When S adsorbed on clean Ni(111), coverage 9.6 nm⁻² (0.62 nm² cell) is calculated with r2SCAN+rVV10 (remark: a rebuilt layer, which a real surface needn't reach; from a provisional projection; its electronic state is in doubt), the ICOHP_avg before modification (unbroken backbonds to Ni neighbors, lifted surface Ni coordinated to 3 added S) is -1.15 eV and the average ICOHP per intact back bond to Ni on the modified surface (raised surface Ni coordinated by 3 added S) is -0.48 eV.

We ran r2SCAN on Mo(Mn) Σ3 (111)/[1-10] symmetric tilt grain boundary, bcc Mo host with Mn at the boundary (one solute atom per 0.69 nm²) (remark: only its sign was checked against measurements) and found that its Rice-Wang change in work of separation per solute atom, solute at its most stable site on either fracture surface (negative if embrittling) is -0.27 eV and its work of separation with solute minus that without, per area (solute at the most stable site of either fracture surface) is -0.06 J/m^2.

When the reaction Si-H* + Hf(NEtMe)4 → Si-NEtMe* + HfH(NEtMe)3 (Hf(NEtMe)4 = tetrakis(ethylmethylamido)hafnium) on H-passivated Si(100)-2×1 with each dimer atom bonded to one H (1.18 nm² cell, gas at 10 Pa) is calculated with transition-state theory on HSE06-D3(BJ)//r2SCAN+rVV10 (remark: r2SCAN+rVV10 missed its lab check on sticking probabilities; a higher saddle may lie on the way; an unconfirmed saddle; crowded by its periodic images; from a constrained structure, not a true saddle; with estimated vibrations), the log10 of the forward rate constant from the adsorbed state (s⁻¹) at 250 °C is 1.2.

We ran LAK on r2SCAN geometries on a Zn atom (bonded to 4 O; 3.19 Å from the defect) (the higher in coupling of 2 such) at an O vacancy holding two H (charge 0; as two H on metals; the missing O was bonded to 2 In and 1 Ga; nearest metals Ga at 1.8 Å, In at 2.1 Å, Zn at 3.0 Å, In at 3.2 Å and Zn at 3.4 Å) in amorphous In-Ga-Zn-O (In:Ga:Zn = 5:1:6) (remark: such values missed their lab check; a learned potential made the glass; includes a lasting rearrangement of the glass) and found that its C_Q(⁶⁷Zn) is -17.8 MHz.